antifluorite Rb₂O by r2SCAN+rVV10 => average Rb vibrational frequency ω_av 90 cm^-1, average O vibrational frequency ω_av 208 cm^-1
Al₂(SeO₄)₃ [R3̄, No. 148] by DFT (r2SCAN) => average Al vibrational frequency ω_av 394 cm^-1, average Se vibrational frequency ω_av 359 cm^-1, average O vibrational frequency ω_av 482 cm^-1
In₂TiO₅ [Cmcm, No. 63] by DFT (r2SCAN) => average In vibrational frequency ω_av 175 cm^-1, average Ti vibrational frequency ω_av 305 cm^-1, average O vibrational frequency ω_av 422 cm^-1
Hg₂CdS₃ [Cmc2₁, No. 36] by r2SCAN+rVV10 => average Hg vibrational frequency ω_av 56 cm^-1, average Cd vibrational frequency ω_av 98 cm^-1, average S vibrational frequency ω_av 243 cm^-1
Cu₂(AsO₄)Cl [P2₁/m, No. 11] by DFT (r2SCAN) => average Cu vibrational frequency ω_av 180 cm^-1, average As vibrational frequency ω_av 323 cm^-1, average O vibrational frequency ω_av 457 cm^-1, average Cl vibrational frequency ω_av 185 cm^-1
YCrO₄ [I4₁/a, No. 88] by r2SCAN+U => average Y vibrational frequency ω_av 174 cm^-1, average Cr vibrational frequency ω_av 380 cm^-1, average O vibrational frequency ω_av 437 cm^-1
BaV₄O₉ [P2/c, No. 13] by r2SCAN+U => average Ba vibrational frequency ω_av 76 cm^-1, average V vibrational frequency ω_av 325 cm^-1, average O vibrational frequency ω_av 445 cm^-1
AsF₅ [P6₃/mmc, No. 194] by r2SCAN+rVV10 => average As vibrational frequency ω_av 336 cm^-1, average F vibrational frequency ω_av 343 cm^-1
La₃Si₂O₈Cl [C2/c, No. 15] by DFT (r2SCAN) => average La vibrational frequency ω_av 130 cm^-1, average Si vibrational frequency ω_av 595 cm^-1, average O vibrational frequency ω_av 456 cm^-1, average Cl vibrational frequency ω_av 149 cm^-1
CsC₃N₃Se₃ [C2/c, No. 15] by r2SCAN+rVV10 => average Cs vibrational frequency ω_av 54 cm^-1, average C vibrational frequency ω_av 700 cm^-1, average N vibrational frequency ω_av 506 cm^-1, average Se vibrational frequency ω_av 124 cm^-1
BaSrMgSb2 [Cmc21] by r2SCAN+rVV10 => average Ba vibrational frequency ω_av 74 cm^-1, average Sr vibrational frequency ω_av 112 cm^-1, average Mg vibrational frequency ω_av 208 cm^-1, average Sb vibrational frequency ω_av 98 cm^-1
K₂BiF₅ [Pnma, No. 62] by DFT (r2SCAN) => average K vibrational frequency ω_av 130 cm^-1, average Bi vibrational frequency ω_av 109 cm^-1, average F vibrational frequency ω_av 224 cm^-1
Li₃GdP₂ [P3̄m1, No. 164] by DFT (r2SCAN) => average Li vibrational frequency ω_av 352 cm^-1, average Gd vibrational frequency ω_av 103 cm^-1, average P vibrational frequency ω_av 234 cm^-1
AgSiP [R3m, No. 160] by DFT (r2SCAN) => average Ag vibrational frequency ω_av 76 cm^-1, average Si vibrational frequency ω_av 340 cm^-1, average P vibrational frequency ω_av 330 cm^-1
NbFeRuGa [F-43m] by DFT (r2SCAN) => average phonon frequency 200 cm^-1, Θ_D from the first moment of the phonon DOS 384 K, largest frequency gap in the phonon band structure 0 cm^-1, zero-point energy 37.2 meV/atom, specific heat at constant volume at 298 K 0.288 J g⁻¹ K⁻¹
BaYAuTe₃ [P2₁/m, No. 11] by r2SCAN+rVV10 => average Ba vibrational frequency ω_av 83 cm^-1, average Y vibrational frequency ω_av 129 cm^-1, average Au vibrational frequency ω_av 41 cm^-1, average Te vibrational frequency ω_av 99 cm^-1